Computed values

Crystal, Space group, Case, Method, ⟨ε⊥⟩ [%]
rhombohedral Ti₄WC₅, R3̄m, +1% uniaxial strain along [0001], GGA-PBEsol, -0.224
trigonal SnGe, P3m1, -2.4% uniaxial strain along [0001], GGA-PBEsol, 0.584
IrMn, P4/mmm, -1.5% uniaxial strain along [110], LDA, 0.488
Ti3Nb2CN4, R3m, +1% uniaxial strain along [0001], GGA-PBEsol, -0.295